Simulation summary

| crystal | case | functional | remark | isotropic average Tr(A)/3 of the ⁶⁹Ga hyperfine tensor [MHz] | gallium-69 principal hyperfine value of least magnitude [MHz] | intermediate-magnitude ⁶⁹Ga A-tensor principal component [MHz] | principal ⁶⁹Ga HFCC (largest in magnitude) [MHz] |
|---|---|---|---|---|---|---|---|
| amorphous In-Ga oxide (In:Ga = 1:5) | Ga atom (neighbours O at 1.81, 1.86, 1.87 and 1.89 Å; nearest metal Ga at 2.89 Å; 4.01 Å from the defect) at an O vacancy (charge +1; the missing O was bonded to 3 Ga; nearest metals Ga at 1.2 Å, Ga at 1.8 Å, Ga at 3.3 Å, Ga at 3.6 Å and Ga at 3.6 Å) | LAK on r2SCAN geometries | not checked against measurements; a learned potential made the glass; the isotropic part lacks core polarization; this form is never the stable one in HSE06 | 382 | 369 | 369 | 406 |
| amorphous In-Ga-Zn oxide (In:Ga:Zn = 1:1:2) | Ga atom (neighbours O at 1.82, 1.86 and 1.86 Å; nearest metal Zn at 2.88 Å; 1.59 Å from the defect) with the most spin in its sphere at an O vacancy (charge +1; the missing O was bonded to 1 Ga and 3 Zn; nearest metals Ga at 1.6 Å, Zn at 2.0 Å, Zn at 2.1 Å, Zn at 2.3 Å and Zn at 3.3 Å) | HSE06 on r2SCAN geometries | not checked against measurements; a learned potential made the glass; this method's Ga and In couplings were 30 to 70% too small in two measured radicals; the isotropic part lacks core polarization; this form is never the stable one in HSE06 | 1223 | 1157 | 1160 | 1353 |
| a-InGaO (In:Ga = 1:1) | Ga atom (neighbours O at 1.81, 1.81 and 1.83 Å; nearest metal Ga at 3.04 Å; 1.98 Å from the defect) with the most spin in its sphere at an O vacancy (charge +1; the missing O was bonded to 2 In and 1 Ga; nearest metals Ga at 2.0 Å, In at 2.1 Å, In at 2.2 Å, Ga at 3.7 Å and In at 3.7 Å) | LAK on r2SCAN geometries | not checked against measurements; a learned potential made the glass; the isotropic part lacks core polarization; this form is never the stable one in HSE06 | 723 | 682 | 684 | 803 |
| amorphous InGaZnO₄ quenched at 3 K/ps | Ga atom (neighbours O at 1.81, 1.88, 1.90 and 1.90 Å; nearest metal Ga at 3.08 Å; 2.2 Å from the defect) at interstitial H (charge 0; as H on metal; nearest metals Zn at 1.7 Å, Ga at 2.2 Å, Ga at 2.7 Å, In at 2.9 Å and Zn at 3.2 Å) | LAK on r2SCAN geometries | a learned potential made the glass; the isotropic part lacks core polarization; this form is never the stable one in HSE06 | -69.6 | -66.6 | -70.4 | -71.8 |
| a-GaZnO (Ga:Zn = 1:1) | Ga atom (neighbours O at 1.80, 1.82 and 1.83 Å; nearest metal Ga at 3.06 Å; 1.78 Å from the defect) at an O vacancy (charge +1; the missing O was bonded to 3 Ga; nearest metals Ga at 1.8 Å, Ga at 2.0 Å, Ga at 2.1 Å, Zn at 3.3 Å and Zn at 3.6 Å) | DFT-r2SCAN | not checked against measurements; a learned potential made the glass; this method's Ga and In couplings were 30 to 70% too small in two measured radicals; the isotropic part lacks core polarization; this form is never the stable one in HSE06 | 216 | 192 | 194 | 264 |
| amorphous In-Ga-Zn oxide (In:Ga:Zn = 1:4:1) | Ga atom (neighbours O at 1.85, 1.86, 1.86 and 1.87 Å; nearest metal Ga at 3.09 Å; 2.93 Å from the defect) at interstitial H (charge 0; as H on metal; nearest metals Zn at 1.7 Å, Zn at 1.8 Å, Ga at 2.9 Å, Ga at 3.0 Å and In at 3.1 Å) | HSE06 on r2SCAN geometries | a learned potential made the glass; the structure isn't a minimum in HSE06; this method's Ga and In couplings were 30 to 70% too small in two measured radicals; the isotropic part lacks core polarization; this form is never the stable one in HSE06 | -26.3 | -25.5 | -26.2 | -27.1 |
| amorphous 3:1:2 indium-gallium-zinc oxide | Ga atom (neighbours O at 1.78, 1.86 and 1.88 Å; nearest metal Zn at 2.68 Å; 1.92 Å from the defect) with the most spin in its sphere at an O vacancy (charge +1; the missing O was bonded to 1 In, 1 Ga and 2 Zn; nearest metals Ga at 1.9 Å, Zn at 2.0 Å, Zn at 2.4 Å, In at 2.6 Å and In at 3.4 Å) | HSE06 on r2SCAN geometries | not checked against measurements; a learned potential made the glass; this method's Ga and In couplings were 30 to 70% too small in two measured radicals; the isotropic part lacks core polarization; this form is never the stable one in HSE06 | 944 | 883 | 891 | 1058 |
| a-GaZnO (Ga:Zn = 5:1) | Ga atom (neighbours O at 1.84, 1.86, 1.86 and 1.87 Å; nearest metal Zn at 2.82 Å; 5.17 Å from the defect) at an O vacancy holding one H (charge 0; as H on metal; the missing O was bonded to 3 Ga; nearest metals Ga at 1.7 Å, Ga at 2.2 Å, Ga at 2.4 Å, Ga at 3.1 Å and Zn at 3.5 Å) | DFT-r2SCAN | not checked against measurements; a learned potential made the glass; this method's Ga and In couplings were 30 to 70% too small in two measured radicals; the isotropic part lacks core polarization; this form is never the stable one in HSE06 | 124 | 121 | 121 | 130 |
| a-GaZnO (Ga:Zn = 2:1) | Ga atom (neighbours O at 1.82, 1.85, 1.86 and 1.89 Å; nearest metal Ga at 3.03 Å; 4.31 Å from the defect) at an O vacancy (charge +1; the missing O was bonded to 2 Ga and 1 Zn; nearest metals Zn at 1.6 Å, Ga at 1.7 Å, Ga at 3.1 Å, Ga at 3.3 Å and Ga at 3.3 Å) | HSE06 on r2SCAN geometries | not checked against measurements; a learned potential made the glass; this method's Ga and In couplings were 30 to 70% too small in two measured radicals; the isotropic part lacks core polarization; this form is never the stable one in HSE06 | 115 | 111 | 111 | 124 |
| amorphous 2:3:1 indium-gallium-zinc oxide | Ga atom (neighbours O at 1.80, 1.85 and 1.86 Å; H at 1.63 Å; nearest metal Ga at 3.07 Å; 1.63 Å from the defect) at an O vacancy holding one H (charge 0; as H on metal; the missing O was bonded to 1 In and 2 Ga; nearest metals Ga at 1.9 Å, In at 1.9 Å, Ga at 2.1 Å, Ga at 3.1 Å and Ga at 3.6 Å) | DFT-r2SCAN | not checked against measurements; a learned potential made the glass; this method's Ga and In couplings were 30 to 70% too small in two measured radicals; the isotropic part lacks core polarization; this form is never the stable one in HSE06 | 682 | 649 | 650 | 746 |
| amorphous Ga-Zn oxide (Ga:Zn = 1:5) | Ga atom (neighbours O at 1.82, 1.86, 1.86 and 1.91 Å; nearest metal Zn at 2.82 Å; 2.09 Å from the defect) at an O vacancy (charge +1; the missing O was bonded to 2 Ga and 1 Zn; nearest metals Ga at 1.6 Å, Zn at 1.8 Å, Ga at 2.1 Å, Zn at 3.4 Å and Zn at 3.4 Å) | HSE06 on r2SCAN geometries | not checked against measurements; a learned potential made the glass; this method's Ga and In couplings were 30 to 70% too small in two measured radicals; the isotropic part lacks core polarization; this form is never the stable one in HSE06 | -29.7 | -29.3 | -29.7 | -30.1 |
| amorphous Ga₂O₃ (a-Ga₂O₃) | Ga atom (neighbours O at 1.84, 1.89, 1.91, 1.91 and 2.30 Å; nearest metal Ga at 2.79 Å; 4.67 Å from the defect) at an O vacancy holding one H (charge 0; as H on metal; the missing O was bonded to 3 Ga; nearest metals Ga at 1.7 Å, Ga at 2.0 Å, Ga at 2.2 Å, Ga at 3.0 Å and Ga at 3.4 Å) | HSE06 on r2SCAN geometries | not checked against measurements; a learned potential made the glass; this method's Ga and In couplings were 30 to 70% too small in two measured radicals; the isotropic part lacks core polarization; this form is never the stable one in HSE06 | 82.0 | 79.0 | 79.0 | 88.0 |